Crystal & Space group & Case & Theory & Result \\
\hline
zincblende boron monophosphide & #216 & tungsten on the boron site (WB) & HSE06 & nearest-neighbour W–P distance, charge state 0 2.21 Å; W off-site displacement, q = 0 0.09 Å \\
zincblende aluminium phosphide & - & tungsten on the aluminum site (WAl) & HSE06 & nearest-neighbour W–P distance, charge state -1 2.34 Å; W off-site displacement, q = -1 0.04 Å \\
In₄AsP₃ & #215 & tungsten in an interstitial position (Wᵢ), an ordered alloy & r2SCAN+rVV10 & nearest-neighbour W–P distance, charge state +3 2.41 Å; nearest-neighbour W–P distance, charge state 0 2.41 Å \\